First-principles data

tetragonal LiZnBeAlS$_4$ (#82) was studied in r2SCAN, where its theoretical density equals 2.72 g cm⁻³, its formation energy with respect to competing phases equals 26 meV atom⁻¹ and its cohesive energy equals 4.04 eV per atom.